According to CHGNet 0.3.0+D3(BJ) (machine-learned potential), GeHg2Se4 [I-4, tetragonal] ((100) plane strained biaxially by +0.5%) has a strain energy Es of 0.108 meV atom⁻¹ and a mean in-plane stress (negative in compression) of 0.122 GPa. At the GGA-PBEsol level, Hf6CoNi3Si6 [Cm] (+1.5% biaxial strain in the (001) plane) (remark: doubtful) shows a strain energy Es of 6.889 meV atom⁻¹. According to GGA-PBEsol, Al2PAs [R3m] (-2.4% biaxial strain in the (0001) plane) has a strain energy Es of 14.11 meV atom⁻¹ and a mean in-plane stress (negative in compression) of -4.423 GPa. According to PET-OMat-S (machine-learned potential), Co3NiSi8 [C2/m, monoclinic] (ε_[100] = +2%, uniaxial) has a strain energy Es of 2.547 meV atom⁻¹ and a uniaxial normal stress (compression negative) of 3.039 GPa. At the MACE-MPA-0 (machine-learned potential) level, InGa2AlO6 [R3] (-1.5% biaxial strain in the (0001) plane) shows a strain energy Es of 6.005 meV atom⁻¹ and a mean in-plane stress (negative in compression) of -6.295 GPa. According to EAM (force field), CoNiPd [P3m1, trigonal] ((11-20) plane strained biaxially by -1%) has a strain energy Es of 2.085 meV atom⁻¹ and a mean in-plane stress (negative in compression) of -2.680 GPa. At the rigid-ion Morse (force field) level, MnSnO3 [R3c] (-1% biaxial strain in the (0001) plane) shows a strain energy Es of 2.167 meV atom⁻¹ and a mean in-plane stress (negative in compression) of -2.952 GPa. At the rev-vdW-DF2 level, Al2B4N5P [Cm] (+0.8% biaxial strain in the (001) plane) shows a strain energy Es of 1.346 meV atom⁻¹ and a mean in-plane stress (negative in compression) of 2.240 GPa. At the PET-OMat-S (machine-learned potential) level, Ba2SrIrO6 [Fm-3m] (-3% uniaxial strain along [001]) (remark: not the ground state) shows a strain energy Es of 10.15 meV atom⁻¹ and a uniaxial normal stress (compression negative) of -6.977 GPa. At the PET-OMat-S+D3(BJ) (machine-learned potential) level, trigonal diindium trisulfide [P-3m1, trigonal] ((0001) plane strained biaxially by -2%) shows a strain energy Es of 8.023 meV atom⁻¹ and a mean in-plane stress (negative in compression) of -3.006 GPa. According to SevenNet-l3i5 (machine-learned potential), AsBi3O7 [P-1, triclinic] ((001) plane strained biaxially by +1%) has a strain energy Es of 1.217 meV atom⁻¹ and a mean in-plane stress (negative in compression) of 1.307 GPa. According to GGA-PBE, Ge2Sb2Se2Te3 [Cm] (+3% biaxial strain in the (001) plane) has a strain energy Es of 11.76 meV atom⁻¹ and a mean in-plane stress (negative in compression) of 1.902 GPa. According to DFT-LDA, ordered InSb0.5As0.5 [P-4m2, tetragonal] (+3% equibiaxial strain in (001), other strain components zero) has a strain energy Es of 17.96 meV atom⁻¹ and a mean in-plane stress (negative in compression) of 2.954 GPa. According to PET-MAD-S 1.6 (machine-learned potential), Al2N7Sc5 [R-3m, rhombohedral] (ε_[0001] = +2%, uniaxial) has a strain energy Es of 5.678 meV atom⁻¹ and a uniaxial normal stress (compression negative) of 8.844 GPa. According to bond-order (force field), zincblende gallium monoarsenide [F-43m, cubic] (ε_[111] = +2%, uniaxial) has a strain energy Es of 3.328 meV atom⁻¹ and a uniaxial normal stress (compression negative) of 2.358 GPa. According to Stillinger-Weber (force field), Cd6S2SeTe3 [Cm, monoclinic] ((001) plane strained biaxially by -2%) has a strain energy Es of 6.656 meV atom⁻¹ and a mean in-plane stress (negative in compression) of -1.837 GPa. According to MACE-MPA-0 (machine-learned potential), a free-standing 2D crystal of TNSe (biaxial in-plane strain ε = +1.5%) has a strain energy Es of 3.726 meV atom⁻¹ and a mean normal membrane stress (tension positive) of 1.136 N/m. According to PET-OMat-S (machine-learned potential), GaInO3 [R32, rhombohedral] ((0001) plane strained biaxially by -1%) has a strain energy Es of 2.475 meV atom⁻¹ and a mean in-plane stress (negative in compression) of -3.437 GPa. According to SevenNet-0 (machine-learned potential), HfN6Ti4Zr [C2/m, monoclinic] ([001] axis strained by +2.4%, remaining dimensions unchanged) has a strain energy Es of 7.369 meV atom⁻¹ and a uniaxial normal stress (compression negative) of 9.354 GPa. According to GGA-PBEsol, beta-gallium sesquioxide [C2/m, monoclinic] ((100) plane strained biaxially by +2%) has a strain energy Es of 5.818 meV atom⁻¹ and a mean in-plane stress (negative in compression) of 4.492 GPa. According to GGA-PBEsol, a free-standing 2D crystal of CdPSe3 (biaxial in-plane strain ε = +4%) has a strain energy Es of 22.23 meV atom⁻¹ and a mean normal membrane stress (tension positive) of 2.363 N/m. At the PW91 level, ordered In0.5Al1.5O3 [Cm, monoclinic] ((001) plane strained biaxially by +0.5%) (remark: doubtful: it includes the strain energy of another functional's geometry) shows a strain energy Es of 0.599 meV atom⁻¹. At the vdW-DF-cx level, Sb2SeTe2 [R3m, rhombohedral] (ε_[11-20] = -1%, uniaxial) shows a strain energy Es of 0.406 meV atom⁻¹ and a uniaxial normal stress (compression negative) of -0.519 GPa. According to r2SCAN meta-GGA, SiC [Pmm2] (-1.2% biaxial strain in the (010) plane) (remark: doubtful) has a strain energy Es of 3.967 meV atom⁻¹.